Within MACE-MPA-0 (machine-learned potential), Cs2PtCl4IBr in I4mm (remark: without LO-TO splitting) is found to have a highest Γ-point phonon frequency of 301 cm^-1.